formula & space group & theory & remark & bulk/shear modulus ratio & speed of sound (longitudinal) [km s⁻¹] & speed of sound (transverse waves) [km s⁻¹] & average sound speed v_avg [km s⁻¹] & Debye temperature θ_D [K] & minimum lattice thermal conductivity [W/m·K] \\
\hline
intermetallic LaYRh4 & No. 216 & DFT-r2SCAN & metallic, and in good metals electrons carry most of the heat & 2.93 & 4.80 & 2.33 & 2.61 & 296 & 0.76 \\